DFT results

## CaNi2Ge2 (I4/mmm), r2SCAN structure
LAK + Boltzmann transport with a constant relaxation time results
remark: the same calculation in r2SCAN missed its lab check on Hall coefficients for a constant mean free path
ordinary weak-field Hall coefficient at 295 K (negative if electron-like) (field along a): 1.41 ×10⁻¹⁰ m³/C
ordinary weak-field Hall coefficient at 295 K (negative if electron-like) (field along c): 0.594 ×10⁻¹⁰ m³/C
ordinary weak-field Hall coefficient at 295 K (negative if electron-like) (averaged over directions): 1.14 ×10⁻¹⁰ m³/C